Formula, System, Method, Remark, Result
low-cristobalite SiO₂(101) (single-silanol coverage: 4.9 nm⁻²), "band of the O-H stretch of hydrogen-bonded OH bonded to Si (one mode per cell) at the reacting site after the step O-HfCl3* + MeNH2 → O-HfCl2(NHMe)* + HCl (earlier: HfCl4 binds at O-H and loses Cl as HCl), 1.6 nm² surface cell", rev-vdW-DF2, the product may have lower forms, avg. bond length (stretching bonds) 1.009 Å
β-Si₃N₄(0001) surface terminated with 6.0 NH₂ and 6.0 NH per nm², "band of the N-C stretch of CH2 bonded to C and N (mixed with the C-C stretch of CH3 bonded to C; rock of CH3 bonded to C; the lower in wavenumber of 2 such; one mode per cell) at the reacting site after the step N-H* + Hf(NEtMe)4 → N-Hf(NEtMe)3* + HNEtMe, 1.5 nm² surface cell", r2SCAN+rVV10, the product may have lower forms, avg. bond length (stretching bonds) 1.452 Å; Cartesian force constant of the bonded pair projected onto the bond axis 18.6 eV/Å²; band composition (share of the assigned motion) 24 %
a-InGaZnO₄ surface at a coverage of 6.9 OH/nm², "band of the O-H stretch of hydrogen-bonded OH bonded to two Zn (one mode per cell) at the reacting site after the step O-H* + O-ZnEt* → (O)2Zn* + C2H6 (earlier: ZnEt2 binds at O-H and loses Et as C2H6), 1.2 nm² surface cell", GGA-PBEsol, "one small patch, and a learned potential made the glass; the product may have lower forms", avg. bond length (stretching bonds) 0.988 Å